Calculated properties

Within Stillinger-Weber (force field), Zn5CdS4Se2 (P3m1, trigonal) is found to have a lowest optical phonon at the zone centre (negative if imaginary) of 40.33 cm⁻¹.

Within HSE, L12 Ni3Mn (Pm-3m, cubic) (under biaxial strain of -1.6% in the (001) plane) is found to have a lowest optical phonon at the zone centre (negative if imaginary) of 205.3 cm⁻¹.

Within GGA-PBEsol, SnNiLuLi (F-43m, cubic) is found to have a lowest optical phonon at the zone centre (negative if imaginary) of 149.0 cm⁻¹.

Al3CuTi2 (R-3m, rhombohedral) (under biaxial strain of +1.5% in the (11-20) plane) was studied in HSE, where its lowest optical phonon at the zone centre (negative if imaginary) equals 114.4 cm⁻¹.

Hg2MgSe2Te (Cmc2_1, orthorhombic) was studied in GGA-PBEsol, where its lowest optical phonon at the zone centre (negative if imaginary) equals 12.07 cm⁻¹, its mean lattice thermal conductivity at 300 K equals 0.660 W/(m K) and its mean lattice thermal conductivity at 300 K with a single isotope of each element equals 0.666 W/(m K).

Within r²SCAN, epsilon-SnCu3 (Pmmn, orthorhombic) (under biaxial strain of -0.8% in the (001) plane) is found to have a lowest optical phonon at the zone centre (negative if imaginary) of 89.76 cm⁻¹.

VRb3O4 (I-42m, tetragonal) was studied in GGA-PBEsol, where its lowest optical phonon at the zone centre (negative if imaginary) equals 32.21 cm⁻¹, its mean electronic relative permittivity equals 2.723, its long-wavelength refractive index (mean over directions) equals 1.650 and its birefringence (extraordinary less ordinary index) equals 0.001.

Mo2InCsO8 (P-3m1, trigonal) (fixed RbInMo2O8 cell) was studied in GGA-PBEsol, where its lowest optical phonon at the zone centre (negative if imaginary) equals -51.59 cm⁻¹.